Simulation summary

Formula; Space group; Case; Theory; Remark; Substitution energy [eV]
SnGeO4; P-421m, #113; Bi_Sn, 1 in every 4 substituted; PBE; doubtful: it includes the strain energy of another functional's geometry; 2.87